At the DFT (r2SCAN) level, L10 NiFe (remark: doubtful: it includes the strain energy of another functional's geometry) shows an energy per atom referenced to the CsCl-type structure of -138.3 meV per atom.